DFT (PBEsol) predicts that Hf3C2 in P63/mmc has a density of states within about 0.2 eV of the Fermi level of 0.264 states/eV per atom.
DFT (PBE) gives C15 Mn2Zr (no spin) a density of states within about 0.2 eV of the Fermi level of 1.808 states/eV per atom and an energy relative to the ferromagnetic start of 40.05 meV per Mn atom.
DFT (PBE) predicts that a 2D form of S2Se2VW (+4% uniaxial strain in its plane, at right angles to a shortest lattice vector) has a density of states within about 0.2 eV of the Fermi level of 0.554 states/eV per atom.
r2SCAN+rVV10 gives W6Mo intermetallic in Fmmm, No. 69 (+1.5% uniaxial strain along [010]) a density of states within about 0.2 eV of the Fermi level of 0.419 states/eV per atom, an energy relative to the unstrained cell of 4.721 meV/atom and a uniaxial stress, positive in tension of 6.447 GPa.
WC gives FeTaS4 (iron tantalum sulfide) in P-6m2, No. 187 (+3% biaxial strain in the (0001) plane) a density of states within about 0.2 eV of the Fermi level of 0.683 states/eV per atom, a spin polarisation near the Fermi level of -20.04 % and a largest spin moment on one atom of 1.622 μB.
DFT (PBEsol) predicts that CeORbSe in Pmm2, No. 25 (+1.2% biaxial strain in the (001) plane) has a density of states within about 0.2 eV of the Fermi level of 1.528 states/eV per atom, a mean Fermi velocity of 0.421 10⁵ m/s, a spin polarisation near the Fermi level of 97.75 %, a largest spin moment on one atom of 0.758 μB, an energy relative to the unstrained cell of 1.394 meV/atom and a mean in-plane stress, positive in tension of 0.567 GPa.
DFT (PBE) predicts that YRuB in P-62m (on the lattice of ScRuB) (remark: doubtful) has a density of states within about 0.2 eV of the Fermi level of 0.696 states/eV per atom.
DFT-LDA predicts that CoNi2Si6 in P-3m1 has a density of states within about 0.2 eV of the Fermi level of 0.198 states/eV per atom.
r2SCAN meta-GGA predicts that PtPdGa2 intermetallic in P4/mmm, No. 123 has a density of states within about 0.2 eV of the Fermi level of 0.332 states/eV per atom and a mean Fermi velocity of 8.747 10⁵ m/s.
DFT (PBE) predicts that NiAl intermetallic in R-3m, No. 166 (on the lattice of NiPt) has a density of states within about 0.2 eV of the Fermi level of 0.766 states/eV per atom, a mean Fermi velocity of 3.899 10⁵ m/s, a Drude plasma energy (mean over directions) of 5.577 eV, a Drude plasma energy (in the basal plane) of 5.107 eV, a Drude plasma energy (along c) of 6.414 eV and a resistivity times mean free path, ρλ (mean over directions) of 8.432 10⁻¹⁶ Ω m².
r2SCAN meta-GGA gives Bi2SbTe3 in P-3m1, No. 164 (-2.4% biaxial strain in the (0001) plane) (remark: doubtful) a density of states within about 0.2 eV of the Fermi level of 0.736 states/eV per atom.
DFT-LDA gives SnCdS2 (tin cadmium sulfide) in P4/mmm, No. 123 a density of states within about 0.2 eV of the Fermi level of 0.195 states/eV per atom.
DFT (PBE) predicts that SrCd2Sb2 (strontium cadmium antimonide) in P-3m1, No. 164 (+2.25% biaxial strain in the (10-10) plane) has a density of states within about 0.2 eV of the Fermi level of 0.026 states/eV per atom, an energy relative to the unstrained cell of 6.084 meV/atom and a mean in-plane stress, positive in tension of 1.466 GPa.
DFT-LDA gives ZrNbNi2 intermetallic in Pm, No. 6 (-1.2% uniaxial strain along [010]) a density of states within about 0.2 eV of the Fermi level of 1.109 states/eV per atom and a mean Fermi velocity of 1.937 10⁵ m/s.
optB86b-vdW predicts that CoNiGeSi in Pmm2 (-2% biaxial strain in the (100) plane) (remark: doubtful: it relaxed to a cell whose proportions differ from the given one's by over 8%) has a density of states within about 0.2 eV of the Fermi level of 0.572 states/eV per atom, a mean Fermi velocity of 3.043 10⁵ m/s, an energy relative to the unstrained cell of 5.140 meV/atom and a mean in-plane stress, positive in tension of -3.351 GPa.
r2SCAN meta-GGA gives NbW6 intermetallic in Fmmm, No. 69 (+1% uniaxial strain along [001]) a density of states within about 0.2 eV of the Fermi level of 0.384 states/eV per atom.